We ran DFT-PBEsol on Co (Fm-3m) and found that its net moment is 1.65 μB per atom. As measured, it has a saturation moment per atom of 1.7 μB (fcc, bulk phase value).
When VNbO4 (P21) (spins alternating (001) planes) is calculated with DFT (r2SCAN), the net moment is 0.00 μB per atom.
When K3Fe2CoF9 (P4/mmm) is calculated with DFT (r2SCAN), the net moment is 0.35 μB per atom.
We ran LDA (VWN) on FeNiB (Ima2) (+3.6% biaxial strain in the (001) plane, other dimensions held) and found that its net moment is 0.72 μB per atom.